First-principles data

Crystal; Symmetry; Case; Functional; Remark; Result
In3N8Sc5; Fmm2; neutral N_i, 48-site supercell; PBEsol; doubtful; theoretical widest gap in the density of states around E_F 0.721 eV
Ta4Ti4W3; C2/m; -; optPBE-vdW; -; electronic density of states near the Fermi level (within about 0.4 eV) 1.156 states/eV per atom
VMoRu; P4/nmm; Fe substituting for V, 1 in 8; PBEsol; -; ΔE_sub 1.07 eV
W2RuIr4Cu; P3m1; (11-20) surface, 4.1 Å film; BLYP; doubtful: it includes the strain energy of another functional's geometry; surface energy per unit area 2.41 J m⁻²